Calculated properties

formula & space group & case & method & remark & result \\
\hline
monoclinic ZrO2 & P21/c & Os_{Zr} defect, charge +3, spin 1/2, about C1 symmetry, nucleus: O with 1 Os at 1.94 Å and 3 Zr at 2.25 to 2.41 Å, 1.94 Å from the atom with the most spin & r2SCAN on HSE06 geometries & - & eQV_zz/h at the ¹⁷O nucleus -5.96 MHz; ∫(ρ↑ − ρ↓) dV over the atom's Voronoi cell 0.050 electrons \\
monoclinic HfO2 & - & nearest-neighbor H_{i}–Ca_{Hf} pair, charge 0, spin 1/2, about C1 symmetry, nucleus: O with 3 Hf at 2.10 to 2.15 Å and 1 O at 2.31 Å, 2.31 Å from the atom with the most spin & r2SCAN on HSE06 geometries & this charge is never the stable one & eQV_zz/h at the ¹⁷O nucleus -5.20 MHz; ∫(ρ↑ − ρ↓) dV over the atom's Voronoi cell 0.334 electrons \\
α-Al2O3 & - & nearest-neighbor Ge_{Al}–Ge_{Al} pair, charge +1, spin 1/2, about C3 symmetry, nucleus: O with 2 Al at 1.85 to 1.88 Å and 1 Ge at 1.93 Å, 2.25 Å from the atom with the most spin, mean of 3 alike & r2SCAN on HSE06 geometries & this charge is never the stable one; the sign means little, as η is near 1 & eQV_zz/h at the ¹⁷O nucleus 3.10 MHz \\
ordered Hf0.5Zr0.5O2 & Pc & nearest-neighbor H_{i}–Al_{Zr} pair, polar orthorhombic phase, Hf and Zr in alternate (001) planes, charge +1, spin 1/2, about C1 symmetry, nucleus: O with 1 Zr at 2.04 Å, 1 Hf at 2.11 Å and 1 O at 2.28 Å, with the most spin & r2SCAN on HSE06 geometries & a lower, rearranged state exists & eQV_zz/h at the ¹⁷O nucleus -9.32 MHz; ∫(ρ↑ − ρ↓) dV over the atom's Voronoi cell 0.564 electrons \\